{"compound": "RhH(PF3)4(ads) → Rh(PF3)4(ads) + H(ads) on Rh(111) at an O precoverage of 7.6 nm⁻²", "system": "1.57 nm² of surface per periodic cell", "method": "harmonic transition-state theory on rev-vdW-DF2", "remark": "this method missed its lab check on clean surfaces' barriers; an adsorbed state may be short-lived; it may split as it lands; the layer has a lower arrangement that the search missed; the search may have missed a lower arrangement of the layer; may be too fast, as any rise to the separated fragments isn't counted", "log10 of the forward rate constant in s⁻¹ (200 °C)": 2.7, "log10 of the forward rate constant in s⁻¹ (300 °C)": 4.3, "log10 of the forward rate constant in s⁻¹ (400 °C)": 5.4}
{"compound": "Al(C2H5)3* → Al(C2H5)2* + C2H5* on F-precovered, Al-terminated RuAl(100) (11.2 F/nm²)", "system": "1.07 nm² of surface per periodic cell", "method": "harmonic transition-state theory on RPBE//rev-vdW-DF2", "remark": "the layer rearranges into a higher form than its reference, and a lower one may exist; it may split as it lands; may be too fast, as any rise to the separated fragments isn't counted", "log10 of the forward rate constant in s⁻¹ (200 °C)": 12.5, "log10 of the forward rate constant in s⁻¹ (300 °C)": 12.6, "log10 of the forward rate constant in s⁻¹ (400 °C)": 12.6}
{"compound": "RuO4* → RuO3* + O* on Ru(10-15) precovered with 8.9 CO/nm²", "system": "1.35 nm² of surface per periodic cell", "method": "harmonic transition-state theory on RPBE//rev-vdW-DF2", "remark": "the layer rearranges into a higher form than its reference, and a lower one may exist; the barrier may be too high, as the path starts above the reactants' lowest state; the search may have missed a lower arrangement of the layer; the saddle is mainly another motion than the bond's breaking; may be too fast, as any rise to the separated fragments isn't counted", "log10 of the forward rate constant in s⁻¹ (200 °C)": 5.1, "log10 of the forward rate constant in s⁻¹ (300 °C)": 6.4, "log10 of the forward rate constant in s⁻¹ (400 °C)": 7.4}
{"compound": "the reaction AlH3* + CuCl* → AlH3Cl* + Cu* on Al/Cu-terminated η2-CuAl(001) (axes b < c < a)", "method": "harmonic transition-state theory on r2SCAN+rVV10//rev-vdW-DF2", "remark": "the same calculation in rev-vdW-DF2 missed its lab check on barriers; a lower path, on which other bonds change too, may exist", "log10 of the forward rate constant in s⁻¹ (200 °C, per site at unit coverages)": 5.2, "log10 of the forward rate constant in s⁻¹ (300 °C, per site at unit coverages)": 6.5, "log10 of the forward rate constant in s⁻¹ (400 °C, per site at unit coverages)": 7.4, "log10 of the backward rate constant in s⁻¹ (300 °C, per site at unit coverages)": 8.3}